DFT-r2SCAN gives an O atom (bonded to 3 Ga; 2.89 Å from the defect) at an O vacancy (charge 0; the missing O was bonded to 3 Ga; nearest metals Ga at 1.7 Å, Ga at 1.9 Å, Ga at 3.1 Å, Ga at 3.2 Å and Ga at 3.7 Å) in amorphous form of Ga<sub>2</sub>O<sub>3</sub> (remark: not checked against measurements; a learned potential made the glass; includes a lasting rearrangement of the glass; with the core hole its sign may differ) an O 1s binding energy shift in the initial-state approximation, relative to the O mean in the pristine film of -0.69 eV and a ΔE<sub>B</sub>(O 1s, initial state) with respect to the same site in the defect-free cell of -0.09 eV.

CCSD(T)//PBE0-D3(BJ) gives the gas-phase reaction SbCl2(NH2) → SbCl2 + NH2 (remark: not checked against measurements) a bond strength as the dissociation enthalpy at T = 298 K of 280.5 kJ mol⁻¹.

ωB97M-V//ωB97X-D3(BJ) gives the gas-phase dissociation MoO2Cl(OEt)⁻ → MoO2Cl + OEt⁻ (remark: not checked against measurements) a fragmentation energy at 0 K of 4.59 eV.

r2SCAN+rVV10 gives the reaction N-H* + BCl3 → N-BCl2* + HCl on a-Si<sub>2</sub>N<sub>2</sub>O surface with 1.7 NH<sub>2</sub> nm⁻², 3.4 OH nm⁻² and 3.4 NH nm⁻² (A = 1.18 nm² per cell) (remark: its edge-sharing tetrahedra may be unusually reactive; one patch of a glass that a learned potential made; the slab has a lower form) a B–N bond length of the newly formed bond in the product of 1.39 angstrom.